Computed values

Task: estimate the r2SCAN-D4//ωB97X-D3(BJ) result for the gas-phase dissociation C6H5I → C6H4I (SMILES Ic1[c]cccc1) + H (parent molecule: iodobenzene) (remark: not checked against measurements).
Answer: BDE(0 K) 4.58 eV

Task: estimate the ωB97M-V//ωB97X-D3(BJ) result for vapor-phase Ru(CO)2(PH3) splitting into neutral Ru(CO)(PH3) and CO fragments (remark: not checked against measurements; unsure, as CCSD(T) disagrees; a ground state's spin is unsure).
Answer: BDE(0 K) 1.64 eV

Task: estimate the B2GP-PLYP-D3(BJ)//ωB97X-D3(BJ) result for the unimolecular decomposition of MoF3(g) to MoF2(g) and F(g) (remark: not checked against measurements).
Answer: BDE(0 K) 5.43 eV

Task: estimate the r2SCAN-D4//ωB97X-D3(BJ) result for the gas-phase dissociation AlH(OSiMe3) → Al(OSiMe3) + H (remark: not checked against measurements).
Answer: BDE(0 K) 1.67 eV

Task: estimate the PBE0-D3(BJ)//ωB97X-D3(BJ) result for the gas-phase dissociation AlH2(NEtMe2) → AlH(NEtMe2) + H (remark: not checked against measurements).
Answer: BDE(0 K) 2.52 eV

Q: What does B2GP-PLYP-D3(BJ)//ωB97X-D3(BJ) give for Ru(allyl)(g) → Ru(g) + allyl(g) (remark: not checked against measurements; an atom's spin-orbit lowering may be too small)?
A: The BDE(0 K) is 2.87 eV.

Q: What does B2GP-PLYP-D3(BJ)//ωB97X-D3(BJ) give for the gas-phase dissociation IrCp(SMe2) → IrCp + Me2S (remark: not checked against measurements; a ground state's spin is unsure)?
A: The BDE(0 K) is 2.46 eV.

Task: estimate the r2SCAN-D4//ωB97X-D3(BJ) result for the gas-phase dissociation ZrBr2 → ZrBr + Br (remark: not checked against measurements; a ground state's spin is unsure).
Answer: BDE(0 K) 4.64 eV

Task: estimate the r2SCAN-D4//ωB97X-D3(BJ) result for the reaction Fe(O2CH)(g) → Fe(g) + O2CH(g) (remark: not checked against measurements; a ground state's spin is unsure).
Answer: BDE(0 K) 3.82 eV

Q: What does B2GP-PLYP-D3(BJ)//ωB97X-D3(BJ) give for the gas-phase dissociation TiCl4(NCMe) → TiCl4 + MeCN (NCMe: acetonitrile) (remark: not checked against measurements)?
A: The BDE(0 K) is 0.42 eV.

Q: What does ωB97M-V//ωB97X-D3(BJ) give for the gas-phase dissociation ZrCp(NH2)3 → ZrCp(NH2)2 + NH2 (remark: not checked against measurements)?
A: The BDE(0 K) is 4.02 eV.

Task: estimate the PBE0-D3(BJ)//ωB97X-D3(BJ) result for the unimolecular decomposition of GaI2(g) to GaI(g) and I(g) (remark: not checked against measurements).
Answer: BDE(0 K) 1.20 eV

Q: What does ωB97M-V//ωB97X-D3(BJ) give for the gas-phase dissociation SiF4(NHMe2) → SiF3(NHMe2) + F (remark: not checked against measurements)?
A: The BDE(0 K) is 6.85 eV.

Q: What does B2GP-PLYP-D3(BJ)//ωB97X-D3(BJ) give for the gas-phase dissociation Ru(allyl)Br(CO)3 → Ru(allyl)Br(CO)2 + CO (remark: not checked against measurements)?
A: The BDE(0 K) is 1.64 eV.

Task: estimate the r2SCAN-D4//ωB97X-D3(BJ) result for the gas-phase dissociation GaMe2(nPr) → GaMe2 + nPr (remark: not checked against measurements).
Answer: BDE(0 K) 2.79 eV

Task: estimate the r2SCAN-D4//ωB97X-D3(BJ) result for vapor-phase V(SH)4 splitting into neutral V(SH)3 and SH fragments (remark: not checked against measurements).
Answer: BDE(0 K) 2.88 eV

Q: What does ωB97M-V//ωB97X-D3(BJ) give for the gas-phase dissociation IrCp(NCMe) → Ir(NCMe) + Cp (NCMe: acetonitrile) (remark: not checked against measurements)?
A: The BDE(0 K) is 3.44 eV.

Task: estimate the r2SCAN-D4//ωB97X-D3(BJ) result for the gas-phase dissociation Ru(MeCp)(NH2) → Ru(NH2) + MeCp (remark: not checked against measurements).
Answer: BDE(0 K) 4.39 eV

Task: estimate the B2GP-PLYP-D3(BJ)//ωB97X-D3(BJ) result for vapor-phase IrBr(CO)3 splitting into neutral IrBr(CO)2 and CO fragments (remark: not checked against measurements).
Answer: BDE(0 K) 1.57 eV

Q: What does PBE0-D3(BJ)//ωB97X-D3(BJ) give for the gas-phase dissociation RhCp(C2H4)(CO) → RhCp(C2H4) + CO (remark: not checked against measurements)?
A: The BDE(0 K) is 2.24 eV.

Q: What does B2GP-PLYP-D3(BJ)//ωB97X-D3(BJ) give for the unimolecular decomposition of CHF2CF2(g) to C2HF3(g) and F(g) (parent molecule: 1,1,2,2-tetrafluoroethyl radical) (remark: not checked against measurements)?
A: The BDE(0 K) is 2.53 eV.

Q: What does PBE0-D3(BJ)//ωB97X-D3(BJ) give for the gas-phase dissociation GaCl2(NMe2) → GaCl(NMe2) + Cl (remark: not checked against measurements)?
A: The BDE(0 K) is 4.30 eV.

Task: estimate the ωB97M-V//ωB97X-D3(BJ) result for the gas-phase dissociation PtBr4 → PtBr3 + Br (remark: not checked against measurements; a ground state's spin is unsure).
Answer: BDE(0 K) 1.22 eV

Task: estimate the B2GP-PLYP-D3(BJ)//ωB97X-D3(BJ) result for the unimolecular decomposition of SnCl2(OH)2(g) to SnCl(OH)2(g) and Cl(g) (remark: not checked against measurements).
Answer: BDE(0 K) 3.60 eV

Q: What does PBE0-D3(BJ)//ωB97X-D3(BJ) give for the unimolecular decomposition of WOCl3(g) to WCl3(g) and O(g) (remark: not checked against measurements)?
A: The BDE(0 K) is 6.83 eV.

Task: estimate the r2SCAN-D4//ωB97X-D3(BJ) result for the gas-phase dissociation SnCl3(NHMe) → SnCl3 + NHMe (remark: not checked against measurements).
Answer: BDE(0 K) 2.44 eV

Task: estimate the B2GP-PLYP-D3(BJ)//ωB97X-D3(BJ) result for vapor-phase BCl2(OH2) splitting into neutral BCl2 and H2O fragments (remark: not checked against measurements).
Answer: BDE(0 K) 0.27 eV

Task: estimate the PBE0-D3(BJ)//ωB97X-D3(BJ) result for the gas-phase dissociation SnH(vinyl) → Sn(vinyl) + H (remark: not checked against measurements).
Answer: BDE(0 K) 2.52 eV

Q: What does ωB97M-V//ωB97X-D3(BJ) give for the gas-phase dissociation AlH(NHtBu) → Al(NHtBu) + H (remark: not checked against measurements)?
A: The BDE(0 K) is 1.63 eV.

Q: What does PBE0-D3(BJ)//ωB97X-D3(BJ) give for the gas-phase dissociation Ru(allyl)2(CO) → Ru(allyl)2 + CO (remark: not checked against measurements; a ground state's spin is unsure)?
A: The BDE(0 K) is 2.05 eV.

Q: What does PBE0-D3(BJ)//ωB97X-D3(BJ) give for the gas-phase dissociation BClBr → BBr + Cl (remark: not checked against measurements)?
A: The BDE(0 K) is 3.85 eV.

Q: What does ωB97M-V//ωB97X-D3(BJ) give for the unimolecular decomposition of CF3OCH3(g) to CF3OCH2(g) and H(g) (parent molecule: methyl trifluoromethyl ether) (remark: not checked against measurements)?
A: The BDE(0 K) is 4.26 eV.